Computed values

compound & space group & method & remark & ratio of bulk to shear moduli (K/G) & longitudinal speed of sound [km s⁻¹] & transverse sound velocity [km s⁻¹] & Debye-averaged speed of sound [km s⁻¹] & Debye characteristic temperature [K] & minimum lattice thermal conductivity κ_min [W m-1 K-1] \\
\hline
Ba₅InAl₅ intermetallic & No. 187 & DFT (r2SCAN) & metallic, and in good metals electrons carry most of the heat & 1.61 & 3.49 & 2.04 & 2.26 & 210 & 0.41 \\